Computed values

crystal; case; method; remark; lattice thermal conductivity at 300 K for a defect concentration of 1 × 10¹⁷ cm⁻³ [W/(m·K)]; phonon thermal conductivity at 300 K and a defect density of 1 × 10¹⁸ cm⁻³ [W/(m·K)]; 300 K lattice thermal conductivity at a defect density of 1E19 cm-3 [W/(m·K)]; κ_ph (T = 300 K, N_def = 1 × 10²⁰ cm⁻³) [W/(m·K)]; 300 K lattice thermal conductivity at a defect density of 1E21 cm-3 [W/(m·K)]
4H-SiC; S_{C}, polytype 4H, site C_h, defect charge q = 0, directional avg.; PBEsol (partly with r2SCAN force constants) + T-matrix and Boltzmann transport; "the same calculation in r2SCAN missed its lab check; from a small supercell, whose images affect the defect strongly"; 425; 417; 363; 218; 98.7